DFT results

r²SCAN predicts that CdHgSe2 [P3m1] has an enthalpy of formation of -0.49 eV per atom.
LAK predicts that the Ni-Ag-Cu-In compound NiAgCuIn [Pmmm] (remark: doubtful: it includes the strain energy of another functional's geometry) has an enthalpy of formation of 0.15 eV per atom.
PBE gives Ag9InSnSb [P4mm] an enthalpy of formation of -0.01 eV per atom.
r²SCAN gives PdSeS [P21/c] (remark: doubtful: it includes the strain energy of another functional's geometry) an enthalpy of formation of -0.32 eV per atom.
PBEsol gives the molybdenum carbide MoC [P63/mmc] (remark: doubtful: it includes the strain energy of another functional's geometry) an enthalpy of formation of -0.06 eV per atom. In the lab, MoC (phase not stated) shows a formation enthalpy of -28.5 kJ/mol (298.15 K).
PBE+U gives NiFe2Cr2O8 [Cmce] an enthalpy of formation of -1.69 eV per atom.
MACE-MPA-0 (machine-learned potential) predicts that the indium aluminum antimonide In5Al2Sb7 [R3m] has an enthalpy of formation of -0.12 eV per atom.
WC predicts that ZrSiC2 [P63mc] has an enthalpy of formation of 0.00 eV per atom.
PBE gives the copper silicide CuSi3 [P-6m2] an enthalpy of formation of 0.37 eV per atom.
MACE-MPA-0 (machine-learned potential) gives an ultrathin sheet of gallium telluride GaTe an enthalpy of formation of -0.41 eV per atom.
PBEsol gives the magnesium zinc oxide Mg3Zn2O5 [R-3m] an enthalpy of formation of -2.20 eV per atom.
revPBE gives Pb3MgNb2O9 [P-3m1] an enthalpy of formation of -1.97 eV per atom.
LDA gives the tin nitride Sn3N4 [I-43d] (remark: doubtful: it includes the strain energy of another functional's geometry) an enthalpy of formation of 0.06 eV per atom.
r²SCAN predicts that TaNbN2 [P-6m2] (P-6m2 order with 25% unlike pairs) (remark: doubtful: it includes the strain energy of another functional's geometry) has an enthalpy of formation of -1.22 eV per atom.
PW91 gives CaCdAsCl [P-6m2] an enthalpy of formation of -1.17 eV per atom.
PET-OMat-S+D3(BJ) (machine-learned potential) predicts that SrScGeH [P-6m2] has an enthalpy of formation of -0.62 eV per atom.